Computed values

crystal & space group & system & theory & result \\
\hline
Al3 Cu2 Rh1 & #164 & - & PET-MAD-S 1.6 (machine-learned potential) & isotropic shear modulus μ (Hill approximation) 65.59 GPa; E$_{Hill}$ 170.1 GPa; elastic tensor component C$_{11}$ 256.2 GPa; elastic tensor component C$_{12}$ 96.36 GPa; elastic tensor component C$_{13}$ 62.39 GPa; elastic tensor component C$_{33}$ 297.9 GPa \\
Ba2BiI & R-3m & - & PET-OMAD-S (machine-learned potential) & isotropic shear modulus μ (Hill approximation) 10.95 GPa; E$_{Hill}$ 27.60 GPa; elastic tensor component C$_{11}$ 37.99 GPa; elastic tensor component C$_{12}$ 12.90 GPa; elastic tensor component C$_{13}$ 13.12 GPa; elastic tensor component C$_{33}$ 23.26 GPa \\
Al1 Ga3 N3 P1 & #160 & - & DFT-PBEsol & isotropic shear modulus μ (Hill approximation) 81.75 GPa; E$_{Hill}$ 207.3 GPa; elastic tensor component C$_{11}$ 280.0 GPa; elastic tensor component C$_{12}$ 96.06 GPa; elastic tensor component C$_{13}$ 73.52 GPa \\
Cl6 In1 K3 & #148 & - & PET-OMAD-S (machine-learned potential) & isotropic shear modulus μ (Hill approximation) 5.68 GPa; E$_{Hill}$ 15.25 GPa; elastic tensor component C$_{11}$ 27.76 GPa; elastic tensor component C$_{12}$ 15.62 GPa; elastic tensor component C$_{13}$ 10.35 GPa; elastic tensor component C$_{33}$ 20.86 GPa \\
Mg$_{2}$C$_{3}$ (magnesium sesquicarbide) & #12 & - & DFT-PBEsol & isotropic shear modulus μ (Hill approximation) 66.15 GPa; E$_{Hill}$ 166.5 GPa; Poisson's ratio ν$_{H}$ in the Hill approximation 0.259; polycrystalline longitudinal sound velocity 8.824 km s⁻¹; polycrystalline shear wave velocity 5.035 km s⁻¹ \\
Cd3 Hg3 Se5 Te1 & #156 & - & Stillinger-Weber (force field) & isotropic shear modulus μ (Hill approximation) 22.39 GPa; E$_{Hill}$ 58.41 GPa; elastic tensor component C$_{11}$ 79.71 GPa; elastic tensor component C$_{12}$ 34.78 GPa; elastic tensor component C$_{13}$ 32.92 GPa; elastic tensor component C$_{33}$ 87.40 GPa \\
Cd1 Se2 Te1 Zn2 & #156 & - & PET-OMat-S+D3(BJ) (machine-learned potential) & isotropic shear modulus μ (Hill approximation) 18.60 GPa; E$_{Hill}$ 49.67 GPa; elastic tensor component C$_{11}$ 75.78 GPa; elastic tensor component C$_{12}$ 33.47 GPa; elastic tensor component C$_{13}$ 34.40 GPa; elastic tensor component C$_{33}$ 100.8 GPa \\
ScZrZnCd & I4/mmm & - & PET-MAD-S 1.6 (machine-learned potential) & isotropic shear modulus μ (Hill approximation) 27.27 GPa; E$_{Hill}$ 73.66 GPa; elastic tensor component C$_{11}$ 131.9 GPa; elastic tensor component C$_{12}$ 37.80 GPa; elastic tensor component C$_{13}$ 77.90 GPa; elastic tensor component C$_{33}$ 88.41 GPa \\
CuAu-type copper gallium selenide & - & - & DFT-r2SCAN & isotropic shear modulus μ (Hill approximation) 32.16 GPa; E$_{Hill}$ 83.75 GPa; elastic tensor component C$_{11}$ 123.5 GPa; elastic tensor component C$_{12}$ 31.80 GPa; elastic tensor component C$_{13}$ 56.65 GPa \\
As1 Ca2 Li1 Na1 P1 & #25 & superlattice with a 1 + 1 repeat & DFT-PBEsol & isotropic shear modulus μ (Hill approximation) 19.76 GPa; E$_{Hill}$ 50.78 GPa; highest Γ-point phonon frequency of the simulation cell 311.9 cm-1; Poisson's ratio ν$_{H}$ in the Hill approximation 0.285; polycrystalline longitudinal sound velocity 5.197 km s⁻¹; polycrystalline shear wave velocity 2.850 km s⁻¹ \\
Pd1 Pt7 Zr1 & #42 & - & PET-OMat-S (machine-learned potential) & isotropic shear modulus μ (Hill approximation) 74.11 GPa; E$_{Hill}$ 199.8 GPa; highest Γ-point phonon frequency of the simulation cell 195.2 cm-1; ΔH$_{mix}$ relative to ZrPt$_{8}$ (I4/mmm) and ZrPd$_{8}$ (I4/mmm) -7.665 meV/atom; Poisson's ratio ν$_{H}$ in the Hill approximation 0.348; polycrystalline longitudinal sound velocity 4.195 km s⁻¹ \\
As4 In8 P3 Sb1 & #6 & - & PET-OMAD-S (machine-learned potential) & isotropic shear modulus μ (Hill approximation) 25.36 GPa; E$_{Hill}$ 65.84 GPa; Poisson's ratio ν$_{H}$ in the Hill approximation 0.298; Vickers hardness predicted by an empirical model 3.829 GPa; polycrystalline longitudinal sound velocity 4.065 km s⁻¹; polycrystalline shear wave velocity 2.180 km s⁻¹ \\
Si2 Ta2 V1 & #127 & - & PET-OMAD-S (machine-learned potential) & isotropic shear modulus μ (Hill approximation) 107.0 GPa; E$_{Hill}$ 272.4 GPa; elastic tensor component C$_{11}$ 318.7 GPa; elastic tensor component C$_{12}$ 137.2 GPa; elastic tensor component C$_{13}$ 150.0 GPa; elastic tensor component C$_{33}$ 288.5 GPa \\
Ga1 In1 N4 Sc2 & #10 & - & DFT-PBEsol & isotropic shear modulus μ (Hill approximation) 104.0 GPa; E$_{Hill}$ 266.8 GPa; Poisson's ratio ν$_{H}$ in the Hill approximation 0.283; polycrystalline longitudinal sound velocity 7.470 km s⁻¹; polycrystalline shear wave velocity 4.108 km s⁻¹ \\
Al2 Rh1 Ti1 & #187 & - & PET-OMAD-S (machine-learned potential) & isotropic shear modulus μ (Hill approximation) 75.04 GPa; E$_{Hill}$ 187.3 GPa; elastic tensor component C$_{11}$ 191.2 GPa; elastic tensor component C$_{12}$ 55.24 GPa; elastic tensor component C$_{13}$ 101.4 GPa; elastic tensor component C$_{33}$ 246.6 GPa \\
Pd4 Pt4 Zr1 & #8 & - & EAM (force field) & isotropic shear modulus μ (Hill approximation) 37.19 GPa; E$_{Hill}$ 105.3 GPa; highest Γ-point phonon frequency of the simulation cell 213.2 cm-1; ΔH$_{mix}$ relative to ZrPt$_{8}$ (I4/mmm) and ZrPd$_{8}$ (I4/mmm) 5.192 meV/atom; Poisson's ratio ν$_{H}$ in the Hill approximation 0.416; polycrystalline longitudinal sound velocity 4.134 km s⁻¹ \\